Computed values

PBEsol on HSE06 geometries run on diamond cubic Si, N_Si–Sn_Si, charge 0, spin 1/2, about C3v symmetry, nucleus: Si with 4 Si at 2.35 to 2.36 Å, 7.78 Å from the atom with the most spin, mean of 3 alike finished: net spin on the atom (in its Voronoi cell) = 0.007 electrons